Computed values

With BEEF-vdW on rev-vdW-DF2 geometries, we obtain for an ordered monolayer of the carboxylic acid C12H24O2 (R-COOH → RCOO* + ½ H2, R = undecyl) on pristine Rh(111) (5.36 molecules/nm², 1 per cell) (remark: not checked against measurements) a ΔE_rxn per molecule (vs uncoated surface + gas, negative if favourable) of -1.31 eV and a WF of the uncoated surface of 5.36 eV.
Calculations on an ordered monolayer of the sulfonic acid C12H26O3S (R-SO3H → RSO3* + ½ H2, R = dodecyl) on pristine Al(111) (4.84 molecules/nm², 1 per cell) with rev-vdW-DF2 (remark: not checked against measurements; a thicker slab binds a little more weakly) yield a ΔE_rxn per molecule (vs uncoated surface + gas, negative if favourable) of -2.92 eV and a monolayer formation energy per unit area from the uncoated surface and the gas (negative if favourable) of -14.1 eV/nm².